Calculated properties

AgAuAl₂O₄ [C2/m, monoclinic]; r2SCAN; ρ_calc 7.931 g/cm3; avg. NN distance rNN 1.958 Å; length of lattice vector a 24.98 Å; b 2.891 Å; cell length c 5.001 Å; β angle of the conventional unit cell 101.4 degrees
Y₄Co₂NiGa [Pmm2, orthorhombic]; r2SCAN; electronic density of states near the Fermi level (within about 0.4 eV) 0.885 states/eV per atom; mixing energy relative to Y₄Co₃Ga and Y₄Ni₃Ga in the Pmm2 structure 42.58 meV per atom
VPd2Cu [Fmmm], Mn substituting for V, 1 in 8; r2SCAN; length of lattice vector a 5.467 Å; b 5.468 Å; cell length c 7.392 Å; mean distance between the dopant and its 12 nearest neighbours 2.709 Å; volume change per atom 0.261 %
rhombohedral double perovskite Ba₂BiTaO₆, niobium on the bismuth site, 1 in 4; r2SCAN; net μ_spin per cell 2 μ_B